{"formula": "intermetallic YNi2Ga", "sg": "Pnma, no. 62", "xc": "r2SCAN+rVV10", "net magnetization [μB/atom]": 0.0}
{"formula": "hcp Ti", "case": "(11-22) surface", "xc": "r2SCAN meta-GGA", "surface formation energy [J/m²]": 2.3, "lab value": "Ti (P63/mmc): mean surface energy = 1.7 J/m²"}